First-principles data

orthorhombic Ba2 O7 Ta2 (space group Immm) | DFT (r2SCAN) | density: 7.58 g/cm^3 | E$_{hull}$ (compound itself excluded from the hull): 7 meV per atom | cohesive energy (E$_{coh}$): 6.92 eV atom⁻¹
tetragonal Cr2 Ti1 (space group P4/nmm) | DFT (r2SCAN) | density: 5.83 g/cm^3 | E$_{hull}$ (compound itself excluded from the hull): 59 meV per atom | cohesive energy (E$_{coh}$): 3.81 eV atom⁻¹ | DOS at the Fermi level: 0.56 per eV per atom
CsNbN2 (space group I-42d) | r²SCAN+rVV10 | density: 5.06 g/cm^3 | cohesive energy (E$_{coh}$): 5.34 eV atom⁻¹
cubic Cd1 Co3 N1 (space group Pm$\bar{3}$m) | DFT (r2SCAN) | density: 9.02 g/cm^3 | E$_{hull}$ (compound itself excluded from the hull): 77 meV per atom | cohesive energy (E$_{coh}$): 3.93 eV atom⁻¹ | DOS at the Fermi level: 0.55 per eV per atom
cubic Mo1 O7 V2 (space group Pa$\bar{3}$) | DFT (r2SCAN) | density: 3.17 g/cm^3 | E$_{hull}$ (compound itself excluded from the hull): 32 meV per atom | cohesive energy (E$_{coh}$): 5.87 eV atom⁻¹ | DOS at the Fermi level: 0.25 per eV per atom
orthorhombic Ir2 Ti1 (space group Immm), non-spin-polarized | DFT (r2SCAN) | density: 16.34 g/cm^3 | cohesive energy (E$_{coh}$): 6.84 eV atom⁻¹ | DOS at the Fermi level: 1.197 per eV per atom
Sb2Se2S (space group R-3m) | HSE06+D3 | density: 5.87 g/cm^3 | E$_{hull}$ (compound itself excluded from the hull): 29 meV per atom
monoclinic Ge4 O13 V2 (space group C2) | r²SCAN+U | density: 3.35 g/cm^3 | E$_{hull}$ (compound itself excluded from the hull): 95 meV per atom